Computed values

| crystal | symmetry | system | method | remark | result |
|---|---|---|---|---|---|
| TaSi$_{2}$ | P6$_{2}$22 | interstitial B, B$_{2}$H$_{6}$ and H$_{2}$ partial pressures of 1 bar each, compound formation neglected | PBEsol on rescaled r²SCAN geometries | not checked against measurements | log10 of the equilibrium concentration of dissolved B in atoms per host atom at 100 °C -14.8; log10 of the equilibrium concentration of dissolved B in atoms per host atom at 400 °C -6.2; log10 of the equilibrium concentration of dissolved B in atoms per host atom at 800 °C -2.1 |
| amorphous In-Ga-Zn oxide (In:Ga:Zn = 1:3:2) | - | O atom (bonded to 1 In, 2 Ga and 1 Zn at 1.93 to 2.16 Å), defect-free, quenched sample 6 | DFT-r2SCAN | such values missed their lab check; a learned potential made the glass | ¹⁷O QCC (C_Q) -2.49 MHz; asymmetry parameter of the nuclear quadrupole interaction 0.75 |
| corundum (Al$_{2}$O$_{3}$) | - | vacancy on the O sublattice paired with Zn incorporated on the Al sublattice, energetically preferred configuration in each charge state | DFT-r2SCAN | not checked against measurements | lowest principal value of the elastic dipole tensor for q = +1, E$_{F}$ = E$_{VBM}$ (positive = expansive) 3.3 eV; median eigenvalue of P$_{ij}$ for q = +1 and E$_{F}$ = E$_{v}$ (positive = lattice expansion) 9.0 eV; P$_{max}$(q = +1, E$_{F}$ = E$_{VBM}$), largest eigenvalue of the elastic dipole tensor (positive = expansion) 14.0 eV |
| deposition of iridium on Ir(100) by thermal ALD cycles of Ir(CF3COCHCOCF3)(CO)$_{2}$/H$_{2}$O | - | doses: 10 Pa for 2 s then 100 Pa for 10 s, with 5 s purges, hfac: hexafluoroacetylacetonate | a mean-field microkinetic model on rev-vdW-DF2 (worse than guessing on published processes) | this model missed its lab check; the model has no sink for the precursor's carbon, so any that stays limits growth; the precursor may go on decomposing, so the real window may end far lower; the film may be impure | minimum ALD-window substrate temperature (50–400 °C scanned) 175 °C |
| TiSi2 | Cmcm | P migration by the interstitial mechanism, at rest P takes a site of Si and pushes that atom out | RPBE on rescaled r²SCAN geometries | not checked against measurements; the lowest interstitial has a host atom off its site, which may take a high barrier to reach; in the undisturbed crystal it would dissolve less, bind to vacancies more strongly and perhaps move faster; a lower path may have been missed; reaching this path from the most stable site may cost more | migration energy for three-dimensional diffusion excluding zero-point energy 1.29 eV; ZPE-corrected 3D migration barrier (ZPE from r2SCAN) 1.29 eV |
| clean (-111) face of HfO$_{2}$ in the monoclinic phase | - | Cl atom (in Cl3Si; bonded to Si, and to Hf of the surface) of the adsorbed product of the step SiCl4 → SiCl3* + Cl*, 0.76 nm⁻² coverage | HSE06 ΔSCF on r²SCAN+rVV10 geometries | not checked against measurements; the product may have lower forms | ΔBE(Cl 2p3/2) vs. Cl bonded to Si in SiCl$_{4}$(g) -1.08 eV |
| gaseous SO2(OH) | - | name: hydroxodioxosulfur | G0W0@ωB97X-D3(BJ)//ωB97X-D3(BJ) | not checked against measurements | negative of the energy of occupied level 1 relative to vacuum, counted from the highest, degenerate levels grouped 11.0 eV; negative of the energy of occupied level 2 relative to vacuum, counted from the highest, degenerate levels grouped 12.9 eV; negative of the energy of occupied level 3 relative to vacuum, counted from the highest, degenerate levels grouped 13.8 eV; negative of the energy of occupied level 4 relative to vacuum, counted from the highest, degenerate levels grouped 14.1 eV; negative of the energy of occupied level 5 relative to vacuum, counted from the highest, degenerate levels grouped 14.7 eV; negative of the energy of occupied level 6 relative to vacuum, counted from the highest, degenerate levels grouped 16.0 eV |
| zinc-blende GaP | F-43m | Zn on Ga's site next to a vacancy of P, charge +2, atom: Ga with 3 P at 2.29 to 2.30 Å, 2.9 Å from the defect | HSE06 ΔSCF on r²SCAN geometries | such values missed their lab check, which had only other elements; one k-point can split like atoms by about 0.3 eV | ΔBE(Ga 2p) vs. defect-free bulk 1.25 eV |
| the aqueous cleavage of the Si-Si bond of Si(SiH3)2F-SiH3 (a cluster model of silicon) by NH2O⁻ | - | 3 further explicit waters, etchant at 1 mol/L, associative path | ωB97M-V/SMD//B3LYP-D4 | this method missed its lab check; rough, as its top isn't a saddle | gas-phase electronic contribution to the activation free energy at 25 °C 95.2 kJ/mol; solvation contribution to the Gibbs free energy of activation (implicit solvent, 25 °C) -25.0 kJ/mol; zero-point component ΔE$_{ZPE}$ of the Gibbs activation energy at 25 °C -3.4 kJ/mol; thermal enthalpy contribution to ΔG‡ at 25 °C -5.0 kJ/mol; entropy term (-TΔS) of the free energy barrier at 25 °C 10.3 kJ/mol |
| gaseous ZrCpF | - | name: (cyclopentadienyl)fluorozirconium | binary-encounter-Bethe (BEB) theory on G0W0 levels//ωB97X-D3(BJ) | not checked against measurements | total electron impact ionisation cross-section at 50 eV 17.7 Å²; total electron impact ionisation cross-section at 70 eV 18.6 Å²; total electron impact ionisation cross-section at 100 eV 18.0 Å²; total electron impact ionisation cross-section at 200 eV 14.3 Å²; total electron impact ionisation cross-section at 500 eV 8.46 Å²; total electron impact ionisation cross-section at 1000 eV 5.15 Å² |
| a-InGaO (In:Ga = 1:1) | - | In atom (bonded to 6 O; 3.65 Å from the defect) at an O vacancy with one H 2.1 Å away (charge -1; as H on metal; the missing O was bonded to 2 In and 1 Ga; the metals nearest to the vacant site are Ga at 1.6 Å, In at 2.0 Å, In at 2.2 Å, In at 3.7 Å and Ga at 3.7 Å) | LAK on r²SCAN geometries | such values missed their lab check, which had only other elements; a learned potential made the glass; it may ionize in a larger cell; metals trap two of the electrons, and in HSE06 such forms are almost never as stable as charge +1 | indium-115 quadrupolar coupling C_Q 193 MHz |
| a-GaZnO (Ga:Zn = 2:1) | - | Zn atom (bonded to 4 O; 3.22 Å from the defect) at an O vacancy holding one H (charge -1; as H on metal; the missing O was bonded to 3 Ga; nearest metals Ga at 1.6 Å, Ga at 1.7 Å, Ga at 2.2 Å, Zn at 3.3 Å and Ga at 3.5 Å) | HSE06 on r²SCAN geometries | such values missed their lab check; a learned potential made the glass; metals trap two of the electrons | ⁶⁷Zn quadrupole coupling constant (C_Q) 11.8 MHz |
| Zr(MeCp)(CH3) adsorbed on Al-terminated D023-ZrAl3(110) | - | - | rev-vdW-DF2 | - | adsorbate net charge from Bader charge analysis 0.02 e; ΔΦ upon adsorption (1 adsorbate per 1.47 nm²) -0.48 eV; largest harmonic frequency of the adsorbed species 3144 1/cm |
| H$_{2}$O* on Rh(211) at an acac precoverage of 1.7 nm⁻² | - | 1.78 nm² cell, acac: acetylacetonate | rev-vdW-DF2 | this method missed its lab check on clean surfaces | E$_{ad}$ (negative = bound) -0.88 eV |
| monoclinic ZrO2 | P21/c | Pb on Zr's site, charge -1, spin 1/2, about C1 symmetry, nucleus: Pb with 7 O at 2.17 to 2.48 Å, part of the defect and with the most spin | r²SCAN on HSE06 geometries | this charge is never the stable one | integrated spin magnetization in the atom's Voronoi volume 0.314 electrons |
| β-Si$_{3}$N$_{4}$(0001) with surface densities of 6.0 nm⁻² for NH$_{2}$ and 6.0 nm⁻² for NH | - | band of the C-C stretch of CH bonded to two C and Hf (mixed with the bend of CH bonded to two C and Hf; C-C stretch of CH3 bonded to C; the highest in wavenumber of 3 such; one mode per cell) at the reacting site after the step N-H* + Hf(MeCp)2Me(OMe) → N-Hf(MeCp)2(OMe)* + CH4, in-plane cell area of 1.5 nm² | r²SCAN+rVV10 | the product may have lower forms | average length of the bonds undergoing the stretching vibration 1.414 angstrom; Cartesian harmonic force constant k coupling the two atoms along their bond 28.9 eV/Å²; weight of the assigned motion in the band 45 % |